First-principles data

| formula | symmetry | system | theory | remark | result |
|---|---|---|---|---|---|
| H-terminated Si(100)-(2×1) (one H per dimer atom) | - | F atom (in C4F5; bonded to C; F-C 1.36 Å) of reacted hexafluorobutadiene (split into C4F5 (on Si) and F (on Si)), θ = 0.85 nm⁻² | HSE06 ΔSCF on r2SCAN+rVV10 geometries | not checked against measurements; other products may be lower | core-level F 1s binding-energy shift (relative to F bonded to C in gaseous C4F6, F-C 1.35 Å) -1.99 eV |
| isolated Au adatom on Cu(110) under 1.5% biaxial tensile strain | - | - | RPBE | the same calculation in r2SCAN+rVV10 missed its lab check on metal adatoms | adsorption energy from the free atom (negative if bound) -2.864 eV |
| parallel bilayer of GaSe-type InTe in AbbA BccB stacking | - | anion positions in capital letters, lowest atomic plane first | HSE06-D3(BJ) on r2SCAN+rVV10 geometries | not checked against measurements | electrostatic potential step (vacuum above minus below) -31.3 mV |
| Mo | No. 229 | foreign Ge atom on the (110) crystal face, unreconstructed vicinal (5 4 -1) surface, steps along [1-11], terrace width 11.5 Å, one Ge per 8.1 Å of step length, Ge substituting for a surface-layer Mo atom at the foot of the step | DFT (PBEsol) | converged only to about 0.04 eV | change in the work function from the clean surface's 0.00 eV |
| PH3(ads) on RuAl(110) with Al/Ru termination | - | - | detailed balance with unit sticking on RPBE//rev-vdW-DF2 | the same calculation in rev-vdW-DF2 missed its lab check on binding energies; some starts fell apart, so it may be short-lived | log10 of the desorption rate constant in s⁻¹ (200 °C) 3.3; log10 of the desorption rate constant in s⁻¹ (300 °C) 5.3; log10 of the desorption rate constant in s⁻¹ (400 °C) 6.7 |
| a Si vacancy with added H near the interface of HfO2/SiO2 on Si(001) | - | 3.0 Å into the Si from interface 1, the upper (001) face of Si against SiO2 | HSE06 hybrid DFT | one site in one model | net spin moment (charge state -2) 1 μB; length of the H atom's shortest bond, to Si (charge state -2) 1.502 Å; intrinsic atomic orbital (IAO) charge of the H atom (charge state -2) -0.05 e; largest Hirshfeld spin of one atom, on Si (charge state -2) 0.28 μB |
| single Al adatom at an Mg-substituted B-type step of Al(111), with every second edge atom replaced by Mg | - | - | transition-state theory on RPBE with r2SCAN+rVV10's prefactor | the same calculation in r2SCAN+rVV10 missed its lab check on barriers; the added element's arrangement is assumed | rate per path of hopping on the terrace (25 °C) 1.1e+11 s⁻¹ |
| OZn | - | defect pair of a Zn vacancy and Cu replacing Zn, net spin moment: 2 μB for charge -1, 1 μB for charge -2, metastable defect configuration for charge -1 | HSE06 hybrid DFT | - | transition level above valence band (-1/-2) 1.13 eV; transition level below conduction band (-1/-2) 1.42 eV |